When BiMn<sub>2</sub>O<sub>6</sub>P [#63] is calculated with r2SCAN+U, the magnetic moment is 0.00 μ_B/atom. We ran GGA-PBE on ZnNi<sub>2</sub>TiSb<sub>2</sub> [#122] and found that its D<sub>calc</sub> is 7.46 g/cm³, its energy relative to the most stable decomposition products is -67 meV per atom, its energy of cohesion is 3.97 eV per atom and its DOS at the Fermi level is 0.02 per eV per atom.